First-principles data

At the DFT-r2SCAN level, CaLaH$_5$ in I4$_1$md shows a m$_e$* (∥ ab) of 0.80 m_0 and a m$_e$* along c of 1.1 m_0.
According to DFT-r2SCAN, LaRh$_5$Si$_2$ in Immm has a Si 3p orbital occupancy per atom of 2.6 and a centroid of the occupied Si 3p PDOS (E$_F$ = 0) of -4.22 eV.